1. chalcopyrite CdSiAs2 (space group I-42d), Ni substituting for Cd, 1 in 8: hybrid DFT (HSE06) (remark: doubtful) calculated maximum bandgap in the neighbourhood of the Fermi energy 1.152 eV [lab value: undoped CdSiAs2 (chalcopyrite, I-42d): band gap 1.6 eV (298 K)]
2. YOs2Si2 (space group I4/mmm, no. 139), neutral Si vacancy defect, 25-atom supercell: HSEsol density of electronic states g(E) within roughly 0.4 eV on either side of the Fermi level 0.439 states/eV per atom
3. BaMgAg (space group P4/nmm, no. 129), neutral Mg vacancy defect, 24-atom supercell: DFT (r2SCAN) density of electronic states g(E) within roughly 0.4 eV on either side of the Fermi level 0.720 states/eV per atom
4. SrSc2TiO6 (space group Pmn21, no. 31), neutral H in an interstitial position, pure-element reservoirs, 40-atom supercell: DFT-PBEsol formation enthalpy 1.1 eV
5. Nb2Te (space group P4/nmm), sheet, 2 layers: r2SCAN+D3(BJ)-ATM density of electronic states g(E) within roughly 0.2 eV on either side of the Fermi level 0.667 states/eV per atom
6. ScHfP2(10-10) slab (space group R-3m, no. 166), 10.6-Å-thick slab: DFT-PBEsol density of electronic states g(E) within roughly 0.2 eV on either side of the Fermi level 0.515 states/eV per atom
7. A15 Ti3Ir (space group Pm-3n, no. 223): r2SCAN+D3(BJ)+SOC density of electronic states g(E) within roughly 0.4 eV on either side of the Fermi level 1.190 states/eV per atom
8. RbCrVCl6, (11-20) film, about 9 Å thick: DFT (r2SCAN) VBM depth below vacuum 5.4 eV
9. Pd9Cu2Zn (space group P4/mmm, no. 123), neutral H in an interstitial position, 48-atom supercell: DFT-PBEsol density of electronic states g(E) within roughly 0.4 eV on either side of the Fermi level 0.883 states/eV per atom
10. Y4CSb2 (space group Fmmm, no. 69): DFT (r2SCAN) calculated bandgap energy 0.0 eV
11. MnS6F2 (space group C2/m, no. 12), sheet, 1L: DFT (LDA) (remark: not the ground state) net magnetization 0.6 Bohr magnetons per atom
12. Ir2Si (space group Pnma, no. 62), Co-on-Si substitution, on 1 of 8 sublattice sites: DFT-PBEsol ΔE_sub 2.3 eV